Computed values

| Crystal | Space group | Case | measured | Method | Remark | Result |
|---|---|---|---|---|---|---|
| AgIO4 (silver(I) periodate) | I4_1/a, No. 88 | - | - | HSE06 + spin-orbit coupling | - | relaxation-time-normalized electrical conductivity of the undoped crystal at 900 K 0.00078 ×10¹⁸ per Ω m s |
| bismuth platinate pyrochlore | - | - | - | DFT (r2SCAN) | - | enthalpy of formation -0.98 eV per atom |
| γ′-gallium monoselenide | - | - | - | HSE06 + spin-orbit coupling | - | intrinsic charge-carrier density (ni, 900 K) 7.2e+14 per cm³ |
| Sr3AlP3 | Pnma, No. 62 | at 600 kelvin | - | r2SCAN+rVV10 | - | median phonon mean free path for heat conduction 12 nm; v_median of heat-carrying phonons 2.3 km/s; median τph (heat carriers) 5.3 ps |
| SrZrGe2O7 | C2, No. 5 | - | - | DFT (r2SCAN) | - | largest linear electro-optic coefficient 3.50 pm/V; maximum n³r 21.9 pm/V; maximum electro-optic figure of merit n³r/ε (ε along the field) 1.68 pm/V |
| BaScF5 | C2/c, No. 15 | free carriers (electrons) | - | HSE06 + spin-orbit coupling | The electrons are so heavy that they may hop rather than move in bands, which the calculation assumes | maximum PF/τ at room temperature 8.1 ×10¹⁰ W/(m K² s); maximum PF/τ at 600 K 8.3 ×10¹⁰ W/(m K² s); maximum PF/τ at 900 K 7.2 ×10¹⁰ W/(m K² s) |
| CrN (chromium(III) nitride) | P6_3/mmc, No. 194 | - | - | DFT (r2SCAN) | - | shortest Cr–N bond length 2.06 angstrom |
| H2O | Cmc21 | - | H2O (ice Ih, P63/mmc): Debye temperature 218 K | r2SCAN+rVV10 | - | max. phonon frequency 3401 cm⁻¹; frequency of the uppermost LO branch as q → 0 3401 cm⁻¹; mean phonon frequency 1265 cm⁻¹; θD (from mean phonon frequency) 2428 K; maximum phonon gap 1347 cm⁻¹; zero-point energy 235.3 meV/atom |
| WMo2O6 | P4_2/mnm, No. 136 | - | - | r2SCAN+U | - | pressure coefficient of the highest-frequency mode 3.6 cm-1/GPa; mode gamma of the highest-energy phonon 0.96; minimum Grüneisen coefficient of vibrational modes with wavenumbers of at least 50 cm-1 -6.2; volumetric elastic modulus 219 GPa |
| Si2Se | Cmcm, No. 63 | - | - | HSE06 + spin-orbit coupling | - | thermopower S (undoped, a direction, 300 K) -68 μV/K; thermopower S (undoped, a direction, 600 K) -63 μV/K; thermopower S (undoped, a direction, 900 K) -60 μV/K; thermopower S (undoped, b direction, 300 K) 964 μV/K; thermopower S (undoped, b direction, 600 K) 583 μV/K; thermopower S (undoped, b direction, 900 K) 446 μV/K |
| Ba2NiWO6 (barium nickel tungstate) | Fm-3m, No. 225 | at 300 kelvin | - | r2SCAN+U | - | upper cut-off frequency enclosing 50% of the integrated spectral thermal conductivity κ(ω) for 100 nm grains 87 cm⁻¹; upper cut-off frequency enclosing 90% of the integrated spectral thermal conductivity κ(ω) for 100 nm grains 370 cm⁻¹ |
| YScO3 (yttrium orthoscandate) | P6_3cm, No. 185 | at 600 kelvin | - | DFT (r2SCAN) | - | median phonon mean free path for heat conduction 29 nm; v_median of heat-carrying phonons 3.8 km/s; median τph (heat carriers) 6.4 ps |